rhombohedral LaAlO3 (space group R-3c), F on O's site next to a vacancy of O, in the lowest form on its migration path
functional: HSE
remark: rough, as the host's stress is far from linear; the pair may not be bound; a rival form or path lies close; not checked against measurements
relaxation volume (charge +3, Fermi level at the valence band top): 1.8 Å³
relaxation volume (charge +3, Fermi level at the conduction band bottom): -2.5 Å³

3C-SiC (space group F-43m), Al on Si's site next to a vacancy of C, in its lowest form at each charge
functional: DD-r2SCAN
remark: not checked against measurements
relaxation volume (charge +1, Fermi level at the valence band top): 1.7 Å³
relaxation volume (charge +1, Fermi level at the conduction band bottom): 1.4 Å³
slope of the formation energy with tensile biaxial strain in the (001) plane (charge +1, Fermi level at the valence band top): -33 meV/%
slope of the formation energy with tensile strain under uniaxial stress along [110] (charge +1, Fermi level at the valence band top, minimum over orientations): -26 meV/%
slope of the formation energy with tensile strain under uniaxial stress along [110] (charge +1, Fermi level at the valence band top, maximum over orientations): -9 meV/%

wurtzite AlN (space group P6_3mc), Be substituting for Al adjacent to C substituting for N, charge-state-specific ground-state geometry
functional: r²SCAN
remark: not checked against measurements
relaxation volume (charge -1, Fermi level at the valence band top): 0.5 Å³
relaxation volume (charge -1, Fermi level at the conduction band bottom): -6.2 Å³
slope of the formation energy with tensile biaxial strain in the (001) plane (charge -1, Fermi level at the valence band top): -134 meV/%
slope of the formation energy with tensile strain under uniaxial stress along [100] (charge -1, Fermi level at the valence band top): -48 meV/%

BN (space group F-43m), Mg substituting for B adjacent to the N vacancy, charge-state-specific ground-state geometry
functional: r²SCAN
remark: not checked against measurements
relaxation volume (charge -1, Fermi level at the valence band top): 6.2 Å³
relaxation volume (charge -1, Fermi level at the conduction band bottom): 5.7 Å³
slope of the formation energy with tensile biaxial strain in the (001) plane (charge -1, Fermi level at the valence band top, minimum over orientations): -296 meV/%
slope of the formation energy with tensile biaxial strain in the (001) plane (charge -1, Fermi level at the valence band top, maximum over orientations): -126 meV/%
slope of the formation energy with tensile strain under uniaxial stress along [110] (charge -1, Fermi level at the valence band top, minimum over orientations): -207 meV/%
slope of the formation energy with tensile strain under uniaxial stress along [110] (charge -1, Fermi level at the valence band top, maximum over orientations): -45 meV/%